First-principles data

formula	system	method	remark	log10 θ_eq of the intact molecule at 250 °C, neglecting reactions
OH-terminated amorphous SiO2 (4.1 OH nm⁻²)	HfCl4 adsorbed on a full inhibitor layer of trimethoxy(propyl)silane (bound by Si(nPr)(OMe)3 + H* → SiC5H13O2* + CH4O; 2.8 per nm²), 1.45 nm² cell, gas at 10 Pa	transition-state theory on r2SCAN+rVV10	not checked against measurements; one patch of a glass that a learned potential made; the slab has a lower form; with estimated vibrations	-5.7